{"formula": "gaseous MoH2F4", "case": "name: tetrafluorodihydridomolybdenum", "xc": "B2GP-PLYP-D3(BJ)//ωB97X-D3(BJ)", "remark": "not checked against measurements", "vertical ionization energy [eV]": 11.84, "adiabatic ionization potential with rearrangement of the cation [eV]": 8.23, "EA_v [eV]": 2.72, "adiabatic EA [eV]": 3.33, "vertical detachment energy (VDE) of the anion [eV]": 3.78}